rev-vdW-DF2 predicts that HF on F-precovered Ir(211) (12.8 F/nm²) (slab area 1.09 × 10⁻¹⁴ cm² per cell) (remark: the layer rearranges into a higher form than its reference, and a lower one may exist; an adsorbed state may be short-lived) has a shortest bond from adsorbate F to surface Ir of 2.17 Å and a F-H bond length within the adsorbate of 1.05 Å.